Relaxed structures from a DFT study of W on Au's site at the 1/2⟨110⟩ edge dislocation in Au (Fm-3m)

They can include metastable forms and reference structures, such as a clean host or a free molecule. Learned potentials proposed many of the starting structures, and made any amorphous part.

The defect in the dipole's cell (Au743W), relaxed in PBEsol with the first 504 atoms held:
744
Lattice="45.2454 0 0 0.075 28.1256 2.5003 0 0 10.0012" pbc="T T T"
Au 8.725 1.284 0.74
Au 23.876 1.319 0.722
Au 11.742 1.388 0.701
Au 14.77 1.437 0.68
Au 17.816 1.442 0.676
Au 20.855 1.407 0.688
Au 36.059 7.801 0.727
Au 38.954 7.782 0.73
Au 41.85 7.791 0.73
Au 44.748 7.834 0.726
Au 2.397 7.917 0.72
Au 30.279 7.947 0.721
Au 33.164 7.853 0.723
Au 5.265 8.04 0.729
Au 27.429 8.082 0.746
Au 2.692 1.002 0.824
Au 5.706 1.143 0.784
Au 8.085 8.195 0.786
Au 24.631 8.24 0.828
Au 44.934 0.892 0.854
Au 10.857 8.327 0.906
Au 21.872 8.342 0.965
Au 19.122 8.338 1.106
Au 13.607 8.359 1.054
Au 16.362 8.323 1.15
Au 13.216 3.692 1.431
Au 16.287 3.703 1.404
Au 19.368 3.695 1.414
Au 7.133 3.493 1.539
Au 25.469 3.533 1.517
Au 10.166 3.622 1.484
Au 22.427 3.647 1.46
Au 1.121 3.234 1.616
Au 43.388 3.154 1.634
Au 4.117 3.352 1.584
Au 40.397 10.148 1.553
Au 0.866 10.234 1.57
Au 34.683 10.187 1.561
Au 37.539 10.153 1.553
Au 43.256 10.17 1.56
Au 3.706 10.35 1.588
Au 31.834 10.263 1.575
Au 29.002 10.393 1.602
Au 6.524 10.511 1.628
Au 26.188 10.561 1.65
Au 0.771 17.392 1.59
Au 9.333 10.673 1.691
Au 23.378 10.706 1.72
Au 3.58 17.543 1.659
Au 6.395 17.71 1.705
Au 9.23 17.838 1.727
Au 12.082 17.915 1.736
Au 14.941 17.947 1.742
Au 17.8 17.95 1.741
Au 20.657 17.926 1.733
Au 23.508 17.863 1.718
Au 12.148 10.764 1.77
Au 14.959 10.774 1.836
Au 17.758 10.766 1.849
Au 20.563 10.766 1.799
Au 14.734 5.961 2.128
Au 17.836 5.956 2.11
Au 11.62 5.932 2.216
Au 20.948 5.943 2.174
Au 27.104 5.74 2.337
Au 8.536 5.837 2.303
Au 24.056 5.868 2.272
Au 38.944 5.437 2.425
Au 33.065 5.519 2.405
Au 36.009 5.46 2.419
Au 41.877 5.451 2.424
Au 44.818 5.5 2.414
Au 2.53 5.586 2.391
Au 30.101 5.614 2.378
Au 5.511 5.705 2.356
Au 41.815 12.536 2.389
Au 44.653 12.575 2.41
Au 2.242 12.672 2.435
Au 22.379 27.209 2.439
Au 13.37 27.258 2.431
Au 16.373 27.289 2.425
Au 19.377 27.273 2.427
Au 5.064 12.825 2.466
Au 7.881 12.995 2.504
Au 24.837 13.035 2.514
Au 10.707 13.117 2.546
Au 2.024 19.863 2.49
Au 4.35 26.916 2.527
Au 7.366 27.061 2.485
Au 10.372 27.181 2.451
Au 22.01 13.134 2.558
Au 13.537 13.169 2.586
Au 16.361 13.175 2.608
Au 19.182 13.169 2.596
Au 4.832 20.02 2.564
Au 7.691 20.152 2.58
Au 10.581 20.245 2.574
Au 13.479 20.298 2.568
Au 16.376 20.317 2.565
Au 19.271 20.307 2.564
Au 22.166 20.265 2.566
Au 1.331 26.782 2.569
Au 10.233 1.343 3.22
Au 13.253 1.419 3.188
Au 16.292 1.444 3.176
Au 19.338 1.43 3.18
Au 22.366 1.37 3.203
Au 34.611 7.822 3.225
Au 37.507 7.788 3.229
Au 40.402 7.783 3.231
Au 43.299 7.808 3.229
Au 0.952 7.87 3.223
Au 31.719 7.895 3.221
Au 3.836 7.973 3.221
Au 28.848 8.009 3.228
Au 6.682 8.115 3.25
Au 1.189 0.941 3.341
Au 4.198 1.07 3.305
Au 7.216 1.216 3.263
Au 26.023 8.162 3.279
Au 9.475 8.27 3.34
Au 0.808 15.003 3.265
Au 3.63 15.142 3.306
Au 6.448 15.313 3.343
Au 23.248 8.304 3.393
Au 9.273 15.454 3.371
Au 12.109 15.536 3.394
Au 20.619 15.545 3.396
Au 23.454 15.48 3.37
Au 14.947 15.566 3.411
Au 17.783 15.567 3.412
Au 6.047 22.423 3.434
Au 9.021 22.534 3.402
Au 11.973 22.612 3.381
Au 20.78 22.63 3.375
Au 14.911 22.654 3.371
Au 17.844 22.66 3.369
Au 12.233 8.358 3.48
Au 20.498 8.352 3.541
Au 3.036 22.29 3.481
Au 14.983 8.34 3.616
Au 17.743 8.322 3.647
Au 14.748 3.701 3.913
Au 17.829 3.701 3.905
Au 20.9 3.68 3.934
Au 26.984 3.461 4.044
Au 8.648 3.562 4.013
Au 23.95 3.597 3.988
Au 11.689 3.666 3.956
Au 41.903 3.13 4.138
Au 44.876 3.189 4.128
Au 2.616 3.289 4.102
Au 5.622 3.421 4.063
Au 38.968 10.148 4.053
Au 33.257 10.219 4.068
Au 36.11 10.166 4.057
Au 41.827 10.155 4.056
Au 44.685 10.196 4.064
Au 2.288 10.285 4.078
Au 30.415 10.321 4.086
Au 5.117 10.426 4.105
Au 27.593 10.475 4.123
Au 2.176 17.46 4.127
Au 7.929 10.596 4.157
Au 24.784 10.642 4.183
Au 10.74 10.73 4.23
Au 4.986 17.629 4.186
Au 7.81 17.78 4.218
Au 10.655 17.883 4.233
Au 13.511 17.936 4.24
Au 19.228 17.942 4.238
Au 22.084 17.901 4.227
Au 16.371 17.952 4.243
Au 4.433 24.638 4.248
Au 7.445 24.777 4.207
Au 10.434 24.886 4.177
Au 22.317 24.912 4.167
Au 13.409 24.956 4.161
Au 16.376 24.985 4.156
Au 19.343 24.97 4.157
Au 21.971 10.748 4.261
Au 13.555 10.776 4.307
Au 19.159 10.769 4.331
Au 1.404 24.503 4.301
Au 16.359 10.767 4.351
Au 16.286 5.958 4.608
Au 19.389 5.955 4.633
Au 22.508 5.913 4.725
Au 13.179 5.955 4.667
Au 7.017 5.772 4.833
Au 25.588 5.808 4.809
Au 10.07 5.893 4.764
Au 37.477 5.444 4.924
Au 40.41 5.44 4.926
Au 1.049 5.539 4.904
Au 43.346 5.471 4.921
Au 4.016 5.642 4.875
Au 31.586 5.562 4.893
Au 28.608 5.674 4.86
Au 43.234 12.549 4.899
Au 0.826 12.616 4.923
Au 0.639 19.795 4.93
Au 11.871 27.226 4.939
Au 20.878 27.247 4.931
Au 14.871 27.28 4.927
Au 17.875 27.287 4.926
Au 3.654 12.743 4.95
Au 6.472 12.912 4.985
Au 26.247 12.959 4.994
Au 9.293 13.065 5.025
Au 23.424 13.094 5.036
Au 3.421 19.942 5.036
Au 2.84 26.845 5.049
Au 5.859 26.99 5.006
Au 8.871 27.126 4.967
Au 23.88 27.16 4.952
Au 12.122 13.151 5.067
Au 14.95 13.175 5.101
Au 17.771 13.173 5.106
Au 20.595 13.158 5.079
Au 6.256 20.09 5.077
Au 9.134 20.204 5.078
Au 12.03 20.277 5.071
Au 14.928 20.312 5.066
Au 17.823 20.316 5.064
Au 20.719 20.291 5.065
Au 45.068 26.729 5.089
Au 8.725 1.284 5.741
Au 23.876 1.319 5.722
Au 11.742 1.388 5.702
Au 14.77 1.437 5.68
Au 17.816 1.442 5.676
Au 20.855 1.407 5.689
Au 36.059 7.801 5.728
Au 38.954 7.782 5.73
Au 41.85 7.791 5.731
Au 44.748 7.834 5.727
Au 2.397 7.917 5.721
Au 30.279 7.947 5.722
Au 33.164 7.853 5.723
Au 5.265 8.04 5.729
Au 27.429 8.082 5.746
Au 44.638 14.96 5.743
Au 2.692 1.002 5.825
Au 5.706 1.143 5.785
Au 8.085 8.195 5.787
Au 24.631 8.24 5.829
Au 2.22 15.065 5.786
Au 5.039 15.228 5.826
Au 44.934 0.892 5.855
Au 10.857 8.327 5.907
Au 7.859 15.39 5.858
Au 24.869 15.425 5.856
Au 10.69 15.503 5.884
Au 22.037 15.52 5.884
Au 13.528 15.556 5.904
Au 16.365 15.569 5.914
Au 19.2 15.56 5.907
Au 7.538 22.482 5.917
Au 10.499 22.578 5.89
Au 13.443 22.638 5.875
Au 19.311 22.649 5.871
Au 22.252 22.601 5.881
Au 16.378 22.661 5.87
Au 21.872 8.342 5.966
Au 1.511 22.229 6.014
Au 4.548 22.358 5.955
Au 19.122 8.338 6.106
Au 13.607 8.359 6.054
Au 16.362 8.323 6.15
Au 13.216 3.692 6.431
Au 16.287 3.703 6.404
Au 19.368 3.695 6.415
Au 7.133 3.493 6.54
Au 25.469 3.533 6.517
Au 10.166 3.622 6.485
Au 22.427 3.648 6.46
Au 1.121 3.234 6.617
Au 43.388 3.154 6.635
Au 4.117 3.352 6.585
Au 40.397 10.148 6.554
Au 0.866 10.234 6.57
Au 34.683 10.187 6.562
Au 37.539 10.153 6.554
Au 43.256 10.17 6.56
Au 3.706 10.35 6.589
Au 31.834 10.263 6.576
Au 29.002 10.393 6.602
Au 6.524 10.511 6.628
Au 26.188 10.561 6.65
Au 0.771 17.392 6.591
Au 9.333 10.673 6.692
Au 23.378 10.706 6.721
Au 3.58 17.543 6.66
Au 6.395 17.71 6.705
Au 9.23 17.838 6.727
Au 12.082 17.915 6.737
Au 14.941 17.947 6.742
Au 17.8 17.95 6.742
Au 20.657 17.926 6.733
Au 23.508 17.863 6.719
Au 5.942 24.71 6.727
Au 8.942 24.836 6.69
Au 11.923 24.926 6.667
Au 20.829 24.947 6.661
Au 14.893 24.976 6.658
Au 17.859 24.983 6.656
Au 12.148 10.764 6.77
Au 14.959 10.774 6.837
Au 17.758 10.766 6.85
Au 20.563 10.766 6.8
Au 2.92 24.567 6.774
Au 14.734 5.961 7.129
Au 17.836 5.956 7.11
Au 11.62 5.933 7.217
Au 20.948 5.943 7.175
Au 27.104 5.74 7.338
Au 8.536 5.837 7.304
Au 24.056 5.868 7.272
Au 38.944 5.437 7.426
Au 33.065 5.519 7.405
Au 36.009 5.46 7.42
Au 41.877 5.451 7.425
Au 44.818 5.5 7.414
Au 2.53 5.586 7.392
Au 30.101 5.614 7.378
Au 5.511 5.705 7.356
Au 41.815 12.536 7.39
Au 44.653 12.575 7.411
Au 2.242 12.672 7.436
Au 22.379 27.209 7.44
Au 13.37 27.258 7.432
Au 16.373 27.289 7.426
Au 19.377 27.273 7.427
Au 5.064 12.825 7.467
Au 7.881 12.995 7.505
Au 24.837 13.035 7.515
Au 10.707 13.117 7.547
Au 2.024 19.863 7.491
Au 4.35 26.916 7.527
Au 7.366 27.061 7.486
Au 10.372 27.181 7.452
Au 22.01 13.134 7.559
Au 13.537 13.169 7.587
Au 16.361 13.175 7.608
Au 19.182 13.169 7.597
Au 4.832 20.02 7.564
Au 7.691 20.152 7.581
Au 10.581 20.245 7.575
Au 13.479 20.298 7.568
Au 16.376 20.317 7.565
Au 19.271 20.307 7.565
Au 22.166 20.265 7.567
Au 1.331 26.782 7.57
Au 10.233 1.343 8.22
Au 13.253 1.419 8.188
Au 16.292 1.444 8.177
Au 19.338 1.43 8.18
Au 22.366 1.37 8.203
Au 34.611 7.822 8.226
Au 37.507 7.788 8.23
Au 40.402 7.783 8.231
Au 43.299 7.808 8.229
Au 0.952 7.87 8.224
Au 31.719 7.895 8.221
Au 3.836 7.973 8.222
Au 28.848 8.009 8.229
Au 1.189 0.941 8.341
Au 4.198 1.07 8.306
Au 7.216 1.216 8.263
Au 6.682 8.115 8.25
Au 26.023 8.162 8.279
Au 9.475 8.27 8.34
Au 0.808 15.003 8.265
Au 3.63 15.142 8.307
Au 6.448 15.313 8.344
Au 23.248 8.304 8.393
Au 9.273 15.454 8.372
Au 12.109 15.536 8.395
Au 20.619 15.545 8.397
Au 23.454 15.48 8.37
Au 14.947 15.566 8.411
Au 17.783 15.567 8.413
Au 6.047 22.423 8.435
Au 9.021 22.534 8.402
Au 11.973 22.612 8.381
Au 20.78 22.63 8.375
Au 14.911 22.654 8.372
Au 17.844 22.66 8.37
Au 12.233 8.358 8.481
Au 20.498 8.352 8.541
Au 3.036 22.29 8.481
Au 14.983 8.34 8.616
Au 17.743 8.322 8.647
Au 14.749 3.701 8.913
Au 17.829 3.701 8.905
Au 20.9 3.68 8.934
Au 26.984 3.461 9.044
Au 8.648 3.562 9.013
Au 23.95 3.597 8.989
Au 11.689 3.666 8.957
Au 41.903 3.13 9.139
Au 44.876 3.189 9.128
Au 2.616 3.289 9.102
Au 5.622 3.421 9.064
Au 38.968 10.148 9.053
Au 33.257 10.219 9.068
Au 36.11 10.166 9.057
Au 41.827 10.155 9.056
Au 44.685 10.196 9.065
Au 2.288 10.285 9.078
Au 30.415 10.321 9.087
Au 5.117 10.426 9.106
Au 27.593 10.475 9.123
Au 2.176 17.46 9.128
Au 7.928 10.596 9.157
Au 24.784 10.642 9.183
Au 10.74 10.73 9.23
Au 4.986 17.629 9.186
Au 7.81 17.78 9.219
Au 10.655 17.883 9.233
Au 13.511 17.936 9.24
Au 19.228 17.942 9.238
Au 22.084 17.901 9.227
Au 16.371 17.952 9.243
Au 4.433 24.638 9.249
Au 7.445 24.777 9.207
Au 10.434 24.886 9.177
Au 22.317 24.912 9.168
Au 13.409 24.956 9.161
Au 16.376 24.985 9.156
Au 19.343 24.97 9.158
Au 21.971 10.748 9.261
Au 13.555 10.776 9.308
Au 19.159 10.769 9.332
Au 1.404 24.503 9.301
Au 16.359 10.767 9.352
Au 16.286 5.958 9.609
Au 19.389 5.955 9.633
Au 22.508 5.913 9.726
Au 13.179 5.955 9.667
Au 7.017 5.772 9.833
Au 25.588 5.808 9.81
Au 10.07 5.893 9.765
Au 37.477 5.444 9.924
Au 40.41 5.44 9.926
Au 1.049 5.539 9.905
Au 43.346 5.471 9.921
Au 4.016 5.642 9.875
Au 31.586 5.562 9.893
Au 28.608 5.674 9.86
Au 43.234 12.549 9.9
Au 0.826 12.616 9.923
Au 0.639 19.795 9.93
Au 11.871 27.226 9.94
Au 20.878 27.247 9.932
Au 14.871 27.28 9.928
Au 17.875 27.287 9.926
Au 3.654 12.743 9.951
Au 6.472 12.912 9.985
Au 26.247 12.959 9.995
Au 9.293 13.065 10.026
Au 23.424 13.094 10.037
Au 3.421 19.942 10.036
Au 2.84 26.845 10.049
Au 5.859 26.99 10.006
Au 8.871 27.126 9.967
Au 23.88 27.16 9.953
Au 12.122 13.151 10.068
Au 14.95 13.175 10.101
Au 17.771 13.173 10.107
Au 20.595 13.158 10.08
Au 6.256 20.09 10.078
Au 9.134 20.204 10.079
Au 12.03 20.277 10.071
Au 14.928 20.312 10.066
Au 17.823 20.316 10.065
Au 20.719 20.291 10.066
Au 45.068 26.729 10.089
Au 44.638 14.96 10.743
Au 2.22 15.065 10.787
Au 5.039 15.228 10.826
Au 7.859 15.39 10.859
Au 24.869 15.425 10.856
Au 10.69 15.503 10.884
Au 22.037 15.52 10.884
Au 13.528 15.556 10.905
Au 16.365 15.569 10.915
Au 19.2 15.56 10.907
Au 7.538 22.482 10.917
Au 10.499 22.578 10.89
Au 13.443 22.638 10.875
Au 19.311 22.649 10.872
Au 22.252 22.601 10.882
Au 16.378 22.661 10.87
Au 1.511 22.229 11.014
Au 4.548 22.358 10.956
Au 5.941 24.71 11.727
Au 8.942 24.836 11.691
Au 11.923 24.926 11.668
Au 20.829 24.947 11.661
Au 14.893 24.976 11.658
Au 17.859 24.983 11.656
Au 2.92 24.567 11.774
Au 29.913 1.04 0.817
Au 26.898 1.18 0.769
Au 35.932 0.843 0.87
Au 38.934 0.808 0.868
Au 41.936 0.823 0.869
Au 32.924 0.919 0.855
Au 37.456 3.123 1.637
Au 40.424 3.117 1.64
Au 34.483 3.177 1.627
Au 31.498 3.262 1.606
Au 28.49 3.39 1.57
Au 31.973 17.426 1.59
Au 29.159 17.574 1.649
Au 26.343 17.747 1.694
Au 38.987 19.782 2.136
Au 36.223 19.765 2.208
Au 41.753 19.753 2.201
Au 36.143 12.549 2.389
Au 38.98 12.531 2.379
Au 33.309 12.601 2.412
Au 30.478 12.71 2.44
Au 33.492 19.826 2.351
Au 44.504 19.751 2.356
Au 27.656 12.872 2.475
Au 30.711 19.877 2.486
Au 28.408 26.949 2.52
Au 25.388 27.095 2.469
Au 27.915 20.059 2.551
Au 25.058 20.186 2.57
Au 40.521 26.649 2.617
Au 34.446 26.726 2.616
Au 37.459 26.65 2.615
Au 43.556 26.687 2.602
Au 31.433 26.81 2.571
Au 25.388 1.253 3.245
Au 37.575 14.928 3.188
Au 40.395 14.925 3.189
Au 43.223 14.936 3.221
Au 34.751 14.959 3.218
Au 31.414 0.98 3.339
Au 28.407 1.105 3.294
Au 31.924 15.033 3.263
Au 29.102 15.181 3.304
Au 26.282 15.355 3.34
Au 37.441 0.83 3.373
Au 40.435 0.808 3.368
Au 34.428 0.884 3.364
Au 43.433 0.85 3.363
Au 26.709 22.46 3.426
Au 23.731 22.564 3.391
Au 32.834 22.235 3.542
Au 29.745 22.322 3.475
Au 42.097 22.137 3.642
Au 35.781 22.16 3.594
Au 45.218 22.181 3.554
Au 38.953 22.142 3.666
Au 38.991 17.335 3.937
Au 36.19 17.334 3.967
Au 41.793 17.324 3.968
Au 44.607 17.347 4.049
Au 33.374 17.382 4.041
Au 35.971 3.144 4.137
Au 38.942 3.118 4.141
Au 32.992 3.212 4.123
Au 29.996 3.324 4.092
Au 30.566 17.492 4.125
Au 27.755 17.669 4.175
Au 24.929 17.813 4.209
Au 28.33 24.668 4.24
Au 25.309 24.811 4.193
Au 31.367 24.536 4.304
Au 37.427 24.396 4.378
Au 40.525 24.384 4.376
Au 43.602 24.413 4.351
Au 34.397 24.481 4.421
Au 40.377 19.774 4.646
Au 37.614 19.772 4.655
Au 34.864 19.746 4.8
Au 43.129 19.737 4.777
Au 34.539 5.486 4.914
Au 37.561 12.536 4.883
Au 40.396 12.533 4.883
Au 31.893 12.646 4.926
Au 34.726 12.569 4.898
Au 32.106 19.839 4.918
Au 29.067 12.787 4.958
Au 29.325 19.981 5.027
Au 29.915 26.877 5.042
Au 26.895 27.023 4.993
Au 26.492 20.128 5.068
Au 23.614 20.231 5.069
Au 35.972 26.702 5.132
Au 38.998 26.651 5.11
Au 42.039 26.659 5.111
Au 32.928 26.774 5.108
Au 36.165 14.936 5.702
Au 38.984 14.93 5.685
Au 41.808 14.926 5.702
Au 33.338 14.983 5.741
Au 29.911 1.038 5.821
Au 26.897 1.181 5.769
Au 30.513 15.101 5.785
Au 27.692 15.271 5.823
Au 35.93 0.841 5.869
Au 38.941 0.815 5.876
Au 41.936 0.823 5.867
Au 32.924 0.916 5.853
Au 28.214 22.393 5.948
Au 25.215 22.517 5.909
Au 31.275 22.264 6.033
Au 34.33 22.172 6.12
Au 43.657 22.15 6.103
Au 37.402 22.146 6.152
Au 40.538 22.136 6.166
Au 37.593 17.339 6.447
Au 40.391 17.332 6.444
Au 34.787 17.34 6.501
Au 43.199 17.325 6.506
Au 37.455 3.122 6.641
Au 40.424 3.118 6.642
Au 34.482 3.171 6.63
Au 31.498 3.26 6.609
Au 28.493 3.389 6.571
Au 31.97 17.423 6.584
Au 29.159 17.581 6.652
Au 26.344 17.748 6.694
Au 26.815 24.743 6.716
Au 23.812 24.866 6.68
Au 45.127 24.449 6.829
Au 29.837 24.593 6.765
Au 35.929 24.424 6.902
Au 38.991 24.387 6.869
Au 42.067 24.394 6.871
Au 32.869 24.481 6.864
Au 38.998 19.787 7.129
Au 36.239 19.764 7.22
Au 41.755 19.75 7.204
Au 36.144 12.547 7.391
Au 38.981 12.53 7.378
Au 33.308 12.598 7.413
Au 30.477 12.709 7.441
Au 33.48 19.758 7.35
Au 44.506 19.751 7.356
Au 27.657 12.874 7.475
Au 30.72 19.894 7.482
Au 28.405 26.949 7.519
Au 25.387 27.096 7.471
Au 27.916 20.06 7.556
Au 25.056 20.186 7.572
Au 40.521 26.65 7.616
Au 34.447 26.715 7.618
Au 37.494 26.676 7.619
Au 43.556 26.688 7.602
Au 31.417 26.821 7.57
Au 25.387 1.253 8.246
Au 37.576 14.926 8.189
Au 40.396 14.926 8.19
Au 43.223 14.936 8.222
Au 34.752 14.955 8.219
Au 31.423 0.971 8.341
Au 28.405 1.108 8.297
Au 31.924 15.033 8.263
Au 29.102 15.186 8.305
Au 26.282 15.354 8.34
Au 37.429 0.818 8.375
Au 40.44 0.814 8.374
Au 34.427 0.873 8.361
Au 43.436 0.852 8.364
Au 26.712 22.459 8.429
Au 23.731 22.565 8.394
Au 29.739 22.318 8.496
Au 32.863 22.202 8.622
Au 45.214 22.182 8.557
Au 38.981 22.138 8.679
Au 42.091 22.136 8.651
Au 35.85 22.169 8.669
Au 38.99 17.331 8.938
Au 36.185 17.341 8.969
Au 41.793 17.322 8.97
Au 44.608 17.346 9.049
Au 33.385 17.373 9.045
Au 35.968 3.141 9.136
Au 38.937 3.113 9.141
Au 32.993 3.21 9.122
Au 29.999 3.32 9.091
Au 30.572 17.497 9.124
Au 27.754 17.667 9.176
Au 24.929 17.814 9.209
Au 28.327 24.669 9.244
Au 25.314 24.81 9.198
Au 31.319 24.542 9.289
Au 34.39 24.432 9.4
Au 37.496 24.418 9.37
Au 40.53 24.39 9.387
Au 43.598 24.413 9.353
Au 37.633 19.758 9.651
Au 40.384 19.772 9.654
Au 43.133 19.735 9.777
Au 34.866 19.802 9.789
Au 34.539 5.488 9.912
Au 37.561 12.538 9.884
Au 40.397 12.53 9.882
Au 31.893 12.648 9.926
Au 34.727 12.571 9.9
Au 32.11 19.813 9.924
Au 29.066 12.785 9.957
Au 29.329 19.974 10.028
Au 26.896 27.025 9.993
Au 26.494 20.129 10.068
Au 23.614 20.232 10.071
Au 35.967 26.681 10.114
Au 39.011 26.662 10.132
Au 42.044 26.664 10.112
Au 32.925 26.756 10.091
Au 29.91 26.884 10.055
Au 36.163 14.945 10.701
Au 38.986 14.925 10.685
Au 41.808 14.926 10.703
Au 33.338 14.988 10.742
Au 30.512 15.1 10.783
Au 27.692 15.27 10.823
Au 25.222 22.517 10.908
Au 31.362 22.258 11.043
Au 28.241 22.394 10.96
Au 37.321 22.144 11.139
Au 43.65 22.15 11.105
W 34.335 22.164 11.103
Au 40.501 22.14 11.18
Au 37.589 17.338 11.45
Au 40.389 17.331 11.446
Au 43.199 17.326 11.507
Au 34.778 17.359 11.504
Au 26.82 24.742 11.718
Au 23.81 24.866 11.678
Au 45.13 24.448 11.826
Au 32.912 24.469 11.828
Au 29.857 24.593 11.774
Au 35.856 24.389 11.862
Au 38.966 24.387 11.889
Au 42.067 24.392 11.872
